DFT results

formula & symmetry & case & theory & result \\
\hline
MgH$_{2}$ (magnesium hydride) & Pa$\bar{3}$ & temperature: 300, carriers: holes, doping: 19 & r2SCAN & mobility of holes at 300 K by AMSET along the second-best axis 74 cm²/(V s); share of polar phonons in the pure crystal's scattering of holes at 300 K 99 %; rate at which polar phonons scatter holes in the pure crystal at 300 K 32.3 per ps; mobility with 10¹⁹ holes per cm³ at 300 K by AMSET 80 cm²/(V s); conductivity with 10¹⁹ holes per cm³ at 300 K by AMSET 128 S/cm; peak figure of merit with holes at 300 K for an assumed lattice 0.16 \\
ZnBe$_{4}$S$_{5}$ & Cm & temperature: 300, bands: hse06, carriers: holes, doping: 19 & AMSET (r²SCAN's bands fitted to HSE06's, with spin-orbit coupling) & mobility of holes at 300 K by AMSET along the second-best axis 59 cm²/(V s); share of polar phonons in the pure crystal's scattering of holes at 300 K 84 %; rate at which polar phonons scatter holes in the pure crystal at 300 K 21.8 per ps; conductivity with 10¹⁹ holes per cm³ at 300 K by AMSET 64 S/cm; Seebeck coefficient with 10¹⁹ holes per cm³ at 300 K by AMSET 308 μV/K \\
ordered CuI$_{0.5}$Br$_{0.5}$ & P$\bar{4}$m2 & temperature: 300, carriers: holes, doping: 19 & r2SCAN & mobility of holes at 300 K by AMSET along the second-best axis 13 cm²/(V s); share of polar phonons in the pure crystal's scattering of holes at 300 K 93 %; mobility with 10¹⁹ holes per cm³ at 300 K by AMSET 19 cm²/(V s); conductivity with 10¹⁹ holes per cm³ at 300 K by AMSET 30 S/cm; peak figure of merit with holes at 300 K for an assumed lattice 0.32; holes' deformation potential 2.9 eV \\